At the DFT-r2SCAN level, Hg2Cd2ZnTe5 (C2, #5) shows a magnetic moment per atom of 0.00 Bohr magnetons per atom.

At the r²SCAN+U level, Fe9Ga7O24 (P1, #1) shows a magnetic moment per atom of 0.00 Bohr magnetons per atom.

At the r²SCAN+rVV10 level, PtAsP (P2_13, #198) shows a magnetic moment per atom of 0.00 Bohr magnetons per atom.

At the DFT-r2SCAN level, In2TeO6 (P321, #150) shows a magnetic moment per atom of 0.00 Bohr magnetons per atom.